DFT results

Task: estimate the r2SCAN+SOC result for BaRh3Al2 (P6/mmm, hexagonal).
Answer: computed energy band gap 0.00 eV